## V7Ni6 (R-3m, rhombohedral)
DFT-r2SCAN results
magnetic moment: 0.00 μB/atom

## AgVS2 (P63/mmc, hexagonal)
DFT-r2SCAN results
magnetic moment: 0.00 μB/atom

## La6Si2Bi (Immm, orthorhombic)
DFT-r2SCAN results
magnetic moment: 0.28 μB/atom

## Sc4Co2NiGa (R-3m)
DFT-r2SCAN results
magnetic moment: 0.22 μB/atom

## Mo3Fe8Ru (P3m1, trigonal)
DFT-r2SCAN results
magnetic moment: 1.81 μB/atom

## Fe3GeC (C2/c, monoclinic)
DFT-r2SCAN results
magnetic moment: 0.00 μB/atom

## Cr2GaC (P63/mmc, hexagonal)
DFT-r2SCAN results
magnetic moment: 0.00 μB/atom

## PuSb2 (Cmce)
r2SCAN+rVV10 results
magnetic moment: 0.00 μB/atom